DFT results

When a neutral Sr vacancy (9-fold site) in Sr5Ge2Sb (#69) (pure-element reservoirs, 32-atom supercell) is calculated with DFT (PBEsol), the formation energy is 1.8 eV.

When a neutral I vacancy in Zr2IBr5 (Amm2) (32-atom cell, from the pure elements) is calculated with HSE06+D3(BJ) (remark: doubtful: it includes the strain energy of another functional's geometry), the formation energy is 4.0 eV.

We ran HSE06 hybrid DFT on neutral C on the Si site (4-fold site) in Si5C3 (#121) (32-site supercell, μ_C at the C-rich limit) (remark: doubtful: it includes the strain energy of another functional's geometry) and found that its formation energy is -1.3 eV.

We ran DFT (PBEsol) on a neutral Ga vacancy (7-fold site) in Sr3Ag2Ga7 (C2/m) (36-atom cell, from the pure elements) and found that its formation energy is 1.2 eV.